Calculations on Be on B's site next to Si on B's site in h-BN in P63/mmc (at the measured lattice, charge -1, spin 1/2, about C1 symmetry, nucleus: N with 2 B at 1.41 to 1.44 Å and 1 Si at 1.70 Å, 1.7 Å from the atom with the most spin) with DD-PBE0 on HSE06 geometries (remark: this charge is never the stable one) yield an isotropic ¹⁴N hfcc of 19.4 MHz, an axial part b of the ¹⁴N hyperfine interaction (A∥ = a$_{iso}$ + 2b) of 2.95 MHz, a ¹⁴N quadrupole coupling constant e²qQ/h of -0.96 MHz and a site spin magnetisation (Voronoi-cell integration) of 0.057 electrons.

Calculations on the boron–nitrogen complex ($\mathrm{B_{Si}}$–$\mathrm{N_{O}}$) in HfSiO$_{4}$ in I4$_{1}$/amd, #141 (charge +3, spin 1/2, about C1 symmetry, nucleus: N with 1 O at 1.17 Å, part of the defect and with the most spin) with DD-PBE0 on HSE06 geometries yield an isotropic ¹⁴N hfcc of 21.7 MHz, an axial part b of the ¹⁴N hyperfine interaction (A∥ = a$_{iso}$ + 2b) of 42.8 MHz, a ¹⁴N quadrupole coupling constant e²qQ/h of 7.51 MHz and a site spin magnetisation (Voronoi-cell integration) of 0.715 electrons.

Calculations on the germanium–lithium complex ($\mathrm{Ge_{Al}}$–$\mathrm{Li_{Al}}$) in AlN (charge +1, spin 1, about C1 symmetry, nucleus: N with 3 Al at 1.89 to 1.90 Å and 1 Li at 2.30 Å, 3.45 Å from the atom with the most spin) with DD-PBE0 on HSE06 geometries (remark: the ground state is unsure) yield an isotropic ¹⁴N hfcc of 9.99 MHz, an axial part b of the ¹⁴N hyperfine interaction (A∥ = a$_{iso}$ + 2b) of 17.0 MHz, a ¹⁴N quadrupole coupling constant e²qQ/h of 5.41 MHz and a site spin magnetisation (Voronoi-cell integration) of 0.732 electrons.

Calculations on the carbon–germanium complex ($\mathrm{C_{Si}}$–$\mathrm{Ge_{Si}}$) in beta-Si$_{3}$N$_{4}$ (charge -1, spin 1/2, about C1 symmetry, nucleus: N with 2 Si at 1.63 Å, 2.45 Å from the atom with the most spin) with r2SCAN on HSE06 geometries (remark: in a test radical the isotropic part was over 25% off the all-electron value) yield an isotropic ¹⁴N hfcc of 18.5 MHz and an axial part b of the ¹⁴N hyperfine interaction (A∥ = a$_{iso}$ + 2b) of 1.39 MHz.

With HSE06, we obtain for gallium-site niobium ($\mathrm{Nb_{Ga}}$) in GaN (charge +1, spin 1/2, about C1 symmetry, nucleus: N with 3 Ga at 1.97 to 1.98 Å and 1 Nb at 2.05 Å, 2.05 Å from the atom with the most spin) an isotropic ¹⁴N hfcc of -3.23 MHz, an axial part b of the ¹⁴N hyperfine interaction (A∥ = a$_{iso}$ + 2b) of 1.80 MHz, a ¹⁴N quadrupole coupling constant e²qQ/h of -0.97 MHz, a η$_{Q}$ of 0.75, a site spin magnetisation (Voronoi-cell integration) of 0.043 electrons and a site-projected net spin of s character (PAW sphere) of -0.001 electrons.

Calculations on the lithium–nitrogen complex ($\mathrm{Li_{Zn}}$–$\mathrm{N_{O}}$) in ZnO (charge -1, spin 1/2, about C3v symmetry, nucleus: N with 3 Zn at 1.92 to 1.93 Å and 1 Li at 2.32 Å, part of the defect and with the most spin) with PBEsol on HSE06 geometries yield an isotropic ¹⁴N hfcc of 21.3 MHz, an axial part b of the ¹⁴N hyperfine interaction (A∥ = a$_{iso}$ + 2b) of 33.4 MHz, a ¹⁴N quadrupole coupling constant e²qQ/h of 4.55 MHz and a site spin magnetisation (Voronoi-cell integration) of 0.746 electrons.

Calculations on the arsenic–nitrogen complex ($\mathrm{As_{Ge}}$–$\mathrm{N_{O}}$) in rutile GeO$_{2}$ in P4$_{2}$/mnm, #136 (charge +1, spin 1/2, about Cs symmetry, nucleus: N with 1 As at 1.88 Å and 2 Ge at 1.93 to 1.97 Å, part of the defect and with the most spin) with PBEsol on HSE06 geometries yield an isotropic ¹⁴N hfcc of 23.1 MHz, an axial part b of the ¹⁴N hyperfine interaction (A∥ = a$_{iso}$ + 2b) of 35.5 MHz, a ¹⁴N quadrupole coupling constant e²qQ/h of 2.00 MHz and a site spin magnetisation (Voronoi-cell integration) of 0.746 electrons.

With PBEsol on HSE06 geometries, we obtain for the nitrogen–hydrogen complex ($\mathrm{N_{O}}$–$\mathrm{H_{i}}$) in MgO (charge +1, spin 1/2, about Cs symmetry, nucleus: N with 1 H at 1.02 Å and 6 Mg at 2.17 to 2.30 Å, part of the defect and with the most spin) an isotropic ¹⁴N hfcc of 11.0 MHz, an axial part b of the ¹⁴N hyperfine interaction (A∥ = a$_{iso}$ + 2b) of 25.1 MHz, a ¹⁴N quadrupole coupling constant e²qQ/h of -4.24 MHz and a site spin magnetisation (Voronoi-cell integration) of 0.490 electrons.

Calculations on the aluminum–nitrogen complex ($\mathrm{Al_{Sn}}$–$\mathrm{N_{O}}$) in rutile SnO$_{2}$ (charge -1, spin 1/2, about C2v symmetry, nucleus: N with 1 Al at 2.03 Å and 2 Sn at 2.11 Å, part of the defect and with the most spin) with PBEsol on HSE06 geometries yield an isotropic ¹⁴N hfcc of 21.1 MHz, an axial part b of the ¹⁴N hyperfine interaction (A∥ = a$_{iso}$ + 2b) of 37.8 MHz, a ¹⁴N quadrupole coupling constant e²qQ/h of 3.76 MHz and a site spin magnetisation (Voronoi-cell integration) of 0.866 electrons.

Calculations on silicon-site vanadium in Si$_{2}$N$_{2}$O in Cmc2$_{1}$, #36 (charge 0, spin 1/2, about C1 symmetry, nucleus: N with 2 Si at 1.71 to 1.72 Å and 1 V at 1.84 Å, 1.84 Å from the atom with the most spin) with DD-PBE0 on HSE06 geometries yield an isotropic ¹⁴N hfcc of -6.96 MHz, an axial part b of the ¹⁴N hyperfine interaction (A∥ = a$_{iso}$ + 2b) of -1.58 MHz and a site spin magnetisation (Voronoi-cell integration) of -0.006 electrons.